When ZrRb2Te2Se [Cmc21, no. 36] (gap: HSE06, wavelength: 589, thickness: 500) is calculated with r2SCAN+rVV10, the theoretical EP at the smallest direct gap is 0.02 eV.

We ran r2SCAN+rVV10 on LiNa2P [Cmcm, no. 63] and found that its theoretical EP at the smallest direct gap is 2.36 eV and its theoretical energy of the absorption threshold above the fundamental gap is 0.27 eV.

We ran r2SCAN+rVV10 on GaO [P63/mmc] and found that its theoretical EP at the smallest direct gap is 2.72 eV.

When SiBr2 (silicon dibromide) [Pnma, no. 62] is calculated with DFT-r2SCAN, the theoretical EP at the smallest direct gap is 1.15 eV.

When NbKO2F2 [P21/m, no. 11] (gap: HSE06, wavelength: 589, thickness: 500) is calculated with r2SCAN+rVV10, the theoretical EP at the smallest direct gap is 0.00 eV.

When GaInCdSe4 [I-4, no. 82] is calculated with r2SCAN+rVV10, the theoretical EP at the smallest direct gap is 5.01 eV and the theoretical energy of the absorption threshold above the fundamental gap is 0.10 eV.

We ran r2SCAN+rVV10 on GaInZnTe4 [I-4, no. 82] and found that its theoretical EP at the smallest direct gap is 4.25 eV and its theoretical energy of the absorption threshold above the fundamental gap is 0.24 eV.

We ran DFT-r2SCAN on CuBa2O2F [R-3m, no. 166] and found that its theoretical EP at the smallest direct gap is 0.05 eV.

When K3Ag3As2 [R-3m] is calculated with r2SCAN+rVV10, the theoretical EP at the smallest direct gap is 3.88 eV and the theoretical energy of the absorption threshold above the fundamental gap is 0.02 eV.

We ran r2SCAN+rVV10 on defect chalcopyrite zinc indium telluride and found that its theoretical EP at the smallest direct gap is 6.66 eV and its theoretical energy of the absorption threshold above the fundamental gap is 0.08 eV.

When TeI2 (tellurium diiodide) [C2/m, no. 12] is calculated with r2SCAN+rVV10, the theoretical EP at the smallest direct gap is 0.00 eV.

We ran DFT-r2SCAN on YSeF (yttrium fluoroselenide) [P63/mmc, no. 194] and found that its theoretical EP at the smallest direct gap is 2.11 eV.

We ran r2SCAN+rVV10 on SnAsI [P3m1, no. 156] and found that its theoretical EP at the smallest direct gap is 2.61 eV and its theoretical energy of the absorption threshold above the fundamental gap is 0.10 eV.

When Rb2TeO3 (rubidium tellurite) [P-3, no. 147] is calculated with DFT-r2SCAN, the theoretical EP at the smallest direct gap is 0.57 eV.

When BeK4As2 [R-3m, no. 166] is calculated with r2SCAN+rVV10, the theoretical EP at the smallest direct gap is 0.00 eV and the theoretical energy of the absorption threshold above the fundamental gap is 0.83 eV.

We ran DFT-r2SCAN on TiBa2GeO6 [Fm-3m, no. 225] and found that its theoretical EP at the smallest direct gap is 0.00 eV.

We ran r2SCAN+rVV10 on γ-palladium dichloride (gap: HSE06, wavelength: 589, thickness: 500) and found that its theoretical EP at the smallest direct gap is 0.00 eV.

When CdLuCI [P-3m1, no. 164] is calculated with r2SCAN+D4, the theoretical EP at the smallest direct gap is 0.97 eV and the theoretical energy of the absorption threshold above the fundamental gap is 0.31 eV.

When Rb2SBr6 [Fm-3m, no. 225] (gap: HSE06, wavelength: 589, thickness: 500) is calculated with r2SCAN+rVV10, the theoretical EP at the smallest direct gap is 2.06 eV.

We ran r2SCAN+rVV10 on Rb2TeI2Cl4 [P-1] (gap: HSE06, wavelength: 589, thickness: 500) and found that its theoretical EP at the smallest direct gap is 2.29 eV.

We ran r2SCAN+rVV10 on LuNaKF5 [C2221, no. 20] (gap: HSE06, wavelength: 589, thickness: 500) and found that its theoretical EP at the smallest direct gap is 0.44 eV.

We ran r2SCAN+rVV10 on TiBa3S5 [Pnma, no. 62] and found that its theoretical EP at the smallest direct gap is 0.00 eV.

When SnAlO3 [P-31m, no. 162] is calculated with r2SCAN+rVV10, the theoretical EP at the smallest direct gap is 3.47 eV.

We ran r2SCAN+rVV10 on SnCaNa5Sb [R3m, no. 160] and found that its theoretical EP at the smallest direct gap is 0.27 eV and its theoretical energy of the absorption threshold above the fundamental gap is 0.26 eV.

When Hf3Ba5Sb2O15 [C2/m, no. 12] is calculated with DFT-r2SCAN, the theoretical EP at the smallest direct gap is 0.04 eV.

When ordered In0.5Al0.5O [Pbca, no. 61] is calculated with DFT-r2SCAN, the theoretical EP at the smallest direct gap is 5.12 eV.

We ran r2SCAN+rVV10 on InTe [R3m] and found that its theoretical EP at the smallest direct gap is 3.06 eV.

We ran DFT-r2SCAN on Ba3Ge2O4Te3 [R3m, no. 160] and found that its theoretical EP at the smallest direct gap is 0.29 eV.

We ran DFT-r2SCAN on Sn3O4 (tritin tetroxide) [Aea2, no. 41] and found that its theoretical EP at the smallest direct gap is 0.04 eV.

We ran DFT-r2SCAN on NaB2AsO6 [R-3, no. 148] (gap: HSE06, wavelength: 589, thickness: 500) and found that its theoretical EP at the smallest direct gap is 0.36 eV.

When Sn2O3 (tin sesquioxide) [P21/c, no. 14] is calculated with DFT-r2SCAN, the theoretical EP at the smallest direct gap is 0.00 eV.

When β-tetraphosphorus pentasulfide is calculated with r2SCAN+rVV10, the theoretical EP at the smallest direct gap is 0.25 eV.